Simulation summary

dissociation of adsorbed HCHO into adsorbed CH₂ and O on C₆H₆-precovered Mo(110) (1.7 C₆H₆ per nm²), 1.75 nm² cell
functional: harmonic transition-state theory on r2SCAN+rVV10//rev-vdW-DF2
remark: the same calculation in rev-vdW-DF2 missed its lab check on clean surfaces' barriers
log10 of the forward rate coefficient in s⁻¹ at 200 °C: 8.3
log10 of the forward rate coefficient in s⁻¹ at 300 °C: 9.2
log10 of the forward rate coefficient in s⁻¹ at 400 °C: 9.8
log10 of the site-normalized backward rate constant in s⁻¹ at unit coverages, 300 °C: -7.1